Calculations on Si substituting for Ru at the Σ3 (111)[1-10] symmetric tilt grain boundary in CsCl-type RuAl (most stable site, one solute atom per 0.62 nm²) with DFT (r2SCAN) yield a smallest Si-Ru spacing around the Si solute of 2.33 Å, a smallest Si-Al spacing around the Si solute of 2.53 Å, a Bader charge of solute Si of -0.47 e and a V_Voronoi of the Si solute of 13.4 Å3.

Calculations on gaseous c-C5HF7⁻ (doublet, anion of: 1,3,3,4,4,5,5-heptafluorocyclopentene) with ωB97X-D3(BJ) yield a total Hirshfeld charge of the CH moiety of -0.21 e, a Hirshfeld charge of the least positive C atom among those carrying no H of -0.13 e, a highest Hirshfeld (stockholder) charge on any C without a bound H of 0.09 e, a lowest Hirshfeld partial charge on any F atom of -0.15 e, a most positive stockholder (Hirshfeld) charge of any F atom of -0.09 e and a Hirshfeld spin on the CH unit of 0.30.

With ωB97X-D3(BJ), we obtain for gaseous Al(AsH3) (name: (arsine)aluminium) a stockholder (Hirshfeld) charge on Al of -0.10 e, a Hirshfeld charge on the arsine ligand of 0.10 e, a Hirshfeld spin density on Al of 0.80 and a Hirshfeld spin population on the arsine ligand of 0.20.

Calculations on one impact of a neutral 15 eV Ar atom on rearranged form of amorphous Si3N4 with NH2 and NH (incident along the normal, on a line that passes 1.12 Å from N 4.2 Å below the top and 0.41 Å from Si 5.2 Å below the top, slab at 0 K) with r2SCAN molecular dynamics (remark: not checked against measurements; a longer run might end differently; one trajectory, not a mean; a learned potential made the glass) yield a number of ruptured substrate bonds in the final configuration of 0.00.

Calculations on an Al interstitial (Al_{i}) in cubic Al2Lu [Fd-3m, #227] with LAK + defect scattering theory (remark: not checked against measurements; a host atom left its site as it relaxed) yield a residual resistivity per atomic percent in the dilute limit of 25.8 μΩ cm per at.%.

With PBEsol ΔSCF on r2SCAN+rVV10 geometries, we obtain for a C atom (bonded to H, 2 C and Ru; one of 9 alike) of intact adsorbed RuCp2 on bare Si(100) slab with p(2×2) dimer buckling (coverage 0.85 per nm²) (remark: not checked against measurements; partly dissociated, with a bond stretched by over 18%) a core-level C 1s binding-energy shift (relative to C bonded to H, 2 C and Ru in gaseous RuCp2) of -0.17 eV.

Calculations on the gas-phase reaction AsMe2Cl → AsMe2 + Cl with ωB97M(2)//PBE0-D3(BJ) yield a bond dissociation enthalpy at 298 K of 339.2 kJ mol⁻¹.

Calculations on a freestanding 1.07 nm thick membrane with (111) surface orientation, made of cubic NiAl [Pm-3m, #221] (13 atomic layers, both faces Al-terminated, 300 K, current along [1-21]) with PBEsol on rescaled r2SCAN geometries (remark: not checked against measurements) yield a width-normalized ballistic conductance at ΔE_F = -0.2 eV of 11.1 G₀/nm, a width-normalized ballistic conductance at ΔE_F = -0.1 eV of 10.3 G₀/nm, a width-normalized ballistic conductance at ΔE_F = +0.1 eV of 10.6 G₀/nm and a width-normalized ballistic conductance at ΔE_F = +0.2 eV of 11.7 G₀/nm.

With ωB97M-V/SMD//B3LYP-D4, we obtain for hydrolysis of the In–N bond in the InN cluster model InCl2(H2O)-NH2 by H2O in aqueous solution (3 further explicit waters, in pure water, hydrolysis) (remark: this method missed its lab check; includes the metal's uptake of water; the metal may hold too few waters) a reactant complex (RC) electronic energy relative to infinitely separated reactants of -71.1 kJ mol⁻¹, a ΔE‡ for In–N cleavage relative to separated reactants of -15.4 kJ mol⁻¹ and an E_el(product complex) − E_el(separated reactants) of -49.9 kJ mol⁻¹.

Calculations on the reaction Hf(MeCp)2Me(OMe) → Hf(MeCp)2(OMe)* + Me* (Hf(MeCp)2Me(OMe) = methoxo(methyl)bis(methylcyclopentadienyl)hafnium) at a full inhibitor layer of pyridine (bound by pyridine → C5H4N* + ½ H2; 4.7 per nm²), less one molecule per cell, on pristine W(110) (1.48 nm² cell) with r2SCAN+rVV10 yield a Bader atomic charge of the W atom taking part in the reaction, at the transition state of 0.51 e, a Bader atomic charge of the Hf atom taking part in the reaction, at the transition state of 2.24 e and a Bader atomic charge of the C atom taking part in the reaction, at the transition state of -0.37 e.

With r2SCAN-D4//ωB97X-D3(BJ), we obtain for the gas-phase dissociative electron attachment e⁻ + PhNMe2 → C8H10N⁻ (SMILES [CH2]N(C)c1ccccc1) + H (parent molecule: N,N-dimethylaniline) (remark: not checked against measurements) a thermochemical threshold at 0 K of 3.49 eV.

Calculations on the reaction [C5H13O2Si]* + Ru(tmm)(CO)3 → [C5H13O2Si]Ru(tmm)(CO)2* + CO (Ru(tmm)(CO)3 = tricarbonyl(trimethylenemethane)ruthenium) at a full inhibitor layer of trimethoxy(propyl)silane (bound by Si(nPr)(OMe)3 + H* → SiC5H13O2* + CH4O; 1.6 per nm²) on amorphous Ta2O5 with 4.7×10¹⁴ OH/cm² (1.27 nm² cell) with optB88-vdW//r2SCAN+rVV10 (remark: not checked against measurements; an unconfirmed saddle; one patch of a glass that a learned potential made; the slab has a lower form) yield an E_TS − E(separated reactants) of 0.99 eV and a reaction barrier from the adsorbed state of 1.88 eV.

Calculations on dissociative electron ionisation of an isolated RuHF molecule giving neutral RuF, H⁺ and 2 outgoing electrons with r2SCAN-D4//ωB97X-D3(BJ) (remark: not checked against measurements; a ground state's spin is unsure) yield a thermochemical threshold at 0 K of 16.47 eV.

With ωB97M-V//ωB97X-D3(BJ), we obtain for the gas-phase ion-pair formation e⁻ + ZnMeBr → ZnBr⁻ + CH3⁺ + e⁻ (remark: not checked against measurements) a thermochemical threshold at 0 K of 10.67 eV.

Calculations on Mn incorporated on the Zr sublattice (Mn_{Zr}) in tetragonal ZrO2 with r2SCAN with HSE06 band edges (remark: less sure for a partly filled d or f shell; a charge may not be stable; the host's gap may be too narrow; this method missed its lab check) yield a triple donor level (3+/2+) above E_v of 0.78 eV, a triple donor level (3+/2+) below E_c of 4.93 eV, a double donor level (2+/+) above E_v of 0.89 eV and a double donor level (2+/+) below E_c of 4.82 eV.

Calculations on a Hf atom (bonded to 4 N, and to O of the surface) of intact adsorbed Hf(NMe2)4 on amorphous InGaZnO4 with 6.9 OH per nm² (coverage 0.86 per nm²) with r2SCAN+rVV10 (remark: one small patch, and a learned potential made the glass; the surface is metastable, as it has a lower form) yield a minimum Hf–N bond length of 2.02 Å, a Hf-N bond length (max) of 2.26 Å, a Hf–O bond length to the surface of 2.16 Å and a Δz above the uppermost heavy atom of the adsorbate-free surface of 1.1 Å.